- SiH<sub>3</sub>SiH<sub>2</sub> on the (10-15) surface of ruthenium: rev-vdW-DF2 (remark: an adsorbate has partly split; some starts fell apart, so it may be short-lived) shortest bond from adsorbate Si to surface Ru 2.34 Å, shortest bond from adsorbate H to surface Ru 1.70 Å, longest Si-H bond length within the adsorbate 1.81 Å, Si-Si bond length within the adsorbate 2.91 Å
- SiO adsorbed on Ru/Si-terminated CsCl-type RuSi(110): rev-vdW-DF2 (remark: a pose that displaces a surface atom is lower) shortest bond from adsorbate Si to surface Ru 2.39 Å, shortest bond from adsorbate Si to surface Si 2.85 Å, O-Si bond length within the adsorbate 1.53 Å